Computed values

ZnPt(CN)4 (zinc tetracyanoplatinate) in P4_2/mcm was studied in r2SCAN shifted to the HSE06 gap, where its direct absorption onset at α = 1 μm⁻¹ equals 5.58 eV, its calculated E_onset − E_g equals 0.06 eV, its direct absorption onset at α = 10 μm⁻¹ equals 5.60 eV, its coefficient of direct absorption for 589 nm light equals 0.00 per μm and its theoretical maximum power conversion efficiency of a 0.5 μm thick solar cell from direct absorption equals 0.0 %.
CaLa2B10O19 (lanthanum calcium borate) in C2 was studied in r2SCAN shifted to the HSE06 gap, where its direct absorption onset at α = 1 μm⁻¹ equals 7.65 eV, its calculated E_onset − E_g equals 0.07 eV, its direct absorption onset at α = 10 μm⁻¹ equals 7.81 eV, its coefficient of direct absorption for 589 nm light equals 0.00 per μm and its theoretical maximum power conversion efficiency of a 0.5 μm thick solar cell from direct absorption equals 0.0 %.
Co2Tl2KF7 in C2 was studied in r2SCAN+U shifted to the HSE06 gap, where its direct absorption onset at α = 1 μm⁻¹ equals 4.53 eV, its calculated E_onset − E_g equals 0.29 eV, its direct absorption onset at α = 10 μm⁻¹ equals 5.13 eV, its coefficient of direct absorption for 589 nm light equals 0.00 per μm and its theoretical maximum power conversion efficiency of a 0.5 μm thick solar cell from direct absorption equals 0.0 %.
BaSi6N8 in Imm2 was studied in r2SCAN shifted to the HSE06 gap, where its direct absorption onset at α = 1 μm⁻¹ equals 4.94 eV, its calculated E_onset − E_g equals 0.42 eV, its direct absorption onset at α = 10 μm⁻¹ equals 5.62 eV, its coefficient of direct absorption for 589 nm light equals 0.00 per μm and its theoretical maximum power conversion efficiency of a 0.5 μm thick solar cell from direct absorption equals 0.0 %.